Calculated properties

crystal; symmetry; system; functional; remark; result
In6Ir4Sr; I-42m, tetragonal; (001) surface plane, 10.0-Å-thick slab; optB88-vdW; -; average DOS within approximately ±0.2 eV of the Fermi level 0.791 states/eV per atom
W5Mo4; I4/mmm; -; r2SCAN+SOC; -; average DOS within approximately ±0.2 eV of the Fermi level 0.460 states/eV per atom
BeCN2; I-4m2, tetragonal; -; HSE06; doubtful; directionally averaged hole effective mass (harmonic mean) 0.722 m_e
In5ZnCa; P4/mmm, tetragonal; Sn_Zn, 1-in-4 replacement; PET-OMat-S (machine-learned potential); doubtful: it relaxed to a cell whose proportions differ from the given one's by over 8%; ΔE_sub 0.36 eV
Hf3ZrRh2; P4/mmm; neutral Zr-on-Hf antisite (13-fold site), 24-atom cell; r2SCAN+SOC; -; average DOS within approximately ±0.4 eV of the Fermi level 0.795 states/eV per atom
Al3CuRu2; -; (010) surface slab, slab thickness ca. 12 Å, Miller indices {110} referred to the underlying cubic lattice; r²SCAN; -; average DOS within approximately ±0.2 eV of the Fermi level 0.336 states/eV per atom
NbO-type WN; -; (110) surface plane, 6.7-Å-thick slab; rMS-RPBEl; -; average DOS within approximately ±0.2 eV of the Fermi level 0.516 states/eV per atom
Cu2Sb2Se5; -; neutral Sb vacancy in a sheet, 36-atom cell; HSE06; -; average DOS within approximately ±0.4 eV of the Fermi level 0.326 states/eV per atom
Zn3AuIr2; P4/mmm, tetragonal; -; HSE06; -; average DOS within approximately ±0.4 eV of the Fermi level 0.205 states/eV per atom
PtB; P-3m1; (10-10) surface, 13.3 Å film; SevenNet-0 (machine-learned potential); -; surface energy γ 1.31 J m⁻²
AlTa6Ti8; R-3, rhombohedral; -; PET-MAD-S 1.6 (machine-learned potential); -; "elastic modulus C44 34.49 GPa; polycrystalline Poisson's ratio ν (Hill average) 0.354; speed of sound (longitudinal, polycrystalline) 4.415 km s⁻¹; isotropic aggregate V_S 2.099 km s⁻¹; Θ_D (elastic) 270.6 K"
CoVSrP2; I-4m2, tetragonal; (100) surface plane, 7.6-Å-thick slab; vdW-DF-cx; doubtful: it includes the strain energy of another functional's geometry; surface energy γ 1.65 J m⁻²